## K2NiF4-type MnSr2O4(001) surface, terminated by O over Sr
r2SCAN+U results
atom-projected moment m of the Mn atoms closest to the surface: 2.55 μB

## Y(BH4)3 (Fm-3c), B vacancy, in equilibrium with the phases into which the crystal would decompose
r2SCAN with HSE06 band edges results
formation energy at the VBM for charge state +1: -1.92 eV
formation energy at the VBM for charge state 0: 2.85 eV
formation energy at the VBM for charge state -1: 7.87 eV

## CaB12H12 (C2/c), H vacancy defect (Vac_H), 8f site at (0.23, 0.46, 0.4), in equilibrium with the host's decomposition products
r2SCAN with HSE06 band edges results
remark: further charges may be stable
ΔHf (EF = E_VBM + Eg/2): 1.70 eV

## chalcopyrite CdGeAs2 (I-42d), interstitial H (H_i)
HSE06 hybrid DFT results
(+1/0) donor level above the valence band: 0.52 eV
(+1/0) donor level below the conduction band: 0.00 eV

## ordered ZnSe0.875S0.125 (F-43m), Zn_i migration, ion charge: 2, path: the easiest
HSE06 on a learned potential's paths results
E_mig: 0.66 eV

## SrTeO4 (Pbcn), Li substitutional on Sr (Li_Sr), in the growth environment that most promotes this defect
r2SCAN with HSE06 band edges results
formation energy at the VBM for charge state +2: 2.16 eV
formation energy at the VBM for charge state 0: 2.38 eV
formation energy at the VBM for charge state -1: 4.21 eV

## VCu3Te3S(02-21) surface (R3m), terminated by V over TeS, from the bulk band edges
r2SCAN meta-GGA results
E_vac − E_VBM: 4.2 eV

## Bi2Pt2O7 (Fd-3m), (100) surface, ending in half a plane of Bi2Pt2 over O
r2SCAN meta-GGA results
shift of the outer Bi atoms toward the vacuum, relative to the slab midplane: -0.26 Å
shift of the outer Pt atoms toward the vacuum, relative to the slab midplane: -0.79 Å

## Ga4HgAs4S(11-20) surface (R3m), terminated by Ga4HgAs4S over Ga4HgAs4S, from the bulk band edges
r2SCAN meta-GGA results
E_vac − E_CBM: 4.5 eV

## Si2N2O (Cmc2_1), O-on-N antisite (O_N)
PBE0 results
remark: some electrons of O_N(-3) may be the host's own
(-1/-3) transition level above the valence band: 6.59 eV

## ordered Hg0.25Cd0.75Te (I-42m), Te self-interstitial (Te_i)
r2SCAN+rVV10 with HSE06 band edges results
no-phonon line energy for electron trapping by the defect in charge state +1: 0.87 eV
E_rel (e⁻ capture at q = +1): 0.18 eV
⟨ħω⟩ (e⁻ capture, initial q = +1): 14 meV
lower-bound Huang-Rhys factor for capture of an electron by the defect with charge +1: 13.3
classical electron capture barrier ΔEb (initial charge +1): 0.67 eV
vertical emission energy for radiative electron capture by the +1 state: 0.69 eV

## Sc2Cu2Sr3O5S2(001) surface (I4/mmm), terminated by a half-occupied layer of Cu over S, from the bulk band edges
r2SCAN meta-GGA results
E_vac − E_VBM: 5.1 eV

## terbium silver silicide (TbAg2Si2) (I4/mmm), (001) surface plane, terminated by a half-occupied layer of Ag over Si
r2SCAN meta-GGA results
azimuthally averaged tensile surface stress: 0.0 N/m

## barium lutetium oxide (Ba3Lu4O9) (R32), F substitutional on O (F_O), site (0.01, 0.46, 0.44), multiplicity 18, Wyckoff letter f
HSE06 hybrid DFT results
remark: The perfect crystal gains by a distortion that a defect or a carrier set off in another calculation, so it is probably unstable at 0 K, and these numbers are for the undistorted form
(+1/0) donor level above the valence band: 4.22 eV
(+1/0) donor level below the conduction band: 0.48 eV

## InGaZnO4 (P2/m), Sn on In's site next to W on In's site, an ordered alloy
PBE0 results
(+3/+2) triple donor level above the valence band: 2.65 eV

## barium zinc molybdenum oxide (Ba2ZnMoO6) (Fm-3m), (111) surface plane, terminated by a half-occupied layer of Zn over BaO3
r2SCAN meta-GGA results
shift of the outer Zn atoms toward the vacuum, relative to the slab midplane: -0.60 Å

## B2CS (I-42d), B vacancy defect (Vac_B), in the growth environment that most promotes this defect
r2SCAN with HSE06 band edges results
formation energy at the VBM for charge state -3: 9.15 eV

## guanajuatite (Bi2Se3), (201) surface plane, terminated by Se over Bi
r2SCAN+rVV10 results
shift of the outer Se atoms toward the vacuum, relative to the slab midplane: -0.10 Å

## BaRu0.5Cr1.5As2 (I4/mmm), random alloy
r2SCAN meta-GGA results
enthalpy of formation: -0.7 eV atom⁻¹

## X2-Lu2SiO5 (C2/c), Lu self-interstitial (Lu_i), in the growth environment that most promotes this defect
r2SCAN with HSE06 band edges results
formation energy at the VBM for charge state +3: -7.05 eV
formation energy at the VBM for charge state +2: -2.44 eV
formation energy at the VBM for charge state +1: 2.76 eV
formation energy at the VBM for charge state 0: 8.26 eV
formation energy at the VBM for charge state -1: 14.14 eV

## NdGa3(BO3)4 (R32), interstitial O
r2SCAN with HSE06 band edges results
remark: further charges may be stable
number of unpaired electrons per defect of charge 0: 0.00
number of unpaired electrons per defect of charge -1: 1
number of unpaired electrons per defect of charge -2: 0.00

## Mg3CaSiN4 (I4_1/a), Ca vacancy defect (Vac_Ca)
r2SCAN with HSE06 band edges results
remark: further charges may be stable
number of unpaired electrons per defect of charge -1: 1
number of unpaired electrons per defect of charge -2: 0.00

## perovskite GaYO3, Cr substitutional on Ga (Cr_Ga)
r2SCAN with HSE06 band edges results
remark: Its formation energy is below zero at every Fermi level, so either the crystal takes up this defect in bulk, or a competing phase that would limit it isn't listed
number of unpaired electrons per defect of charge +3: 0.00
number of unpaired electrons per defect of charge +2: 1
number of unpaired electrons per defect of charge +1: 2
number of unpaired electrons per defect of charge 0: 3
number of unpaired electrons per defect of charge -1: 4

## barium copper scandium sulfide (BaCuScS3) (Cmcm), La substitutional on Ba (La_Ba)
HSE06 hybrid DFT results
(+1/0) donor level above the valence band: 1.74 eV
(+1/0) donor level below the conduction band: 0.03 eV

## C (Fd-3m), C-Al pair (C_i–Al_C)
r2SCAN meta-GGA results
pair binding energy ((Al_C–C_i)^{0} from Al_C^{-1} + C_i^{+1}, energy released on pairing): 2.72 eV
pair binding energy ((Al_C–C_i)^{-1} from Al_C^{-1} + C_i^{0}, energy released on pairing): 1.44 eV
pair binding energy ((Al_C–C_i)^{-2} from Al_C^{-1} + C_i^{-1}, energy released on pairing): 1.64 eV

## intermetallic Ca5Ga3(101) surface (I4/mcm), terminated by a half-occupied layer of Ca over Ca and Ga
r2SCAN meta-GGA results
E_vac − EF: 2.8 eV

## monoclinic La2SiO5(100) surface, terminated by O over La, from the bulk band edges
HSE06 hybrid DFT results
E_vac − E_CBM: -0.3 eV

## barium lanthanum tantalum oxide (Ba2LaTaO6) (P2_1/c), F substitutional on O (F_O), on the 4e position, fractional coordinates 0.2, 0.0, 0.27
HSE06 hybrid DFT results
remark: further charges may be stable
(+1/0) donor level above the valence band: 5.09 eV
(+1/0) donor level below the conduction band: 0.00 eV

## Ba4GeSiS8 (Pmc21), (110) surface, ending in 2 Ba over S
r2SCAN+rVV10 results
shift of the outer Ba atoms toward the vacuum, relative to the slab midplane: -0.42 Å

## antifluorite Rb2Se(110) surface (Fm-3m), terminated by a half-occupied layer of Rb2Se over Rb2Se, from the bulk band edges
r2SCAN+rVV10 results
E_vac − E_CBM: 1.6 eV

## stannite-type ZnCu₂GeS₄, terbium incorporated on the copper sublattice
r2SCAN with HSE06 band edges results
remark: further charges may be stable; 4f levels left out
(+2/0) transition level above the valence band: 0.98 eV
(+2/0) transition level below the conduction band: 0.66 eV

## nickel palladium silicide (NiPd3Si4) (P2_1/m)
r2SCAN meta-GGA results
nearest-neighbour Ni–Si distance: 2.34 Å
nearest-neighbour Pd–Si distance: 2.37 Å